DFT results

We ran DFT (r2SCAN) on the NiSi2P3 (010) surface in Imm2 (11.1 Å thick layer) and found that its density of states within about 0.2 eV of the Fermi level is 0.396 states/eV per atom.
When the CuAl (11-20) surface in P-6m2 (7.0 Å thick layer) is calculated with DFT (LDA), the density of states within about 0.2 eV of the Fermi level is 0.286 states/eV per atom.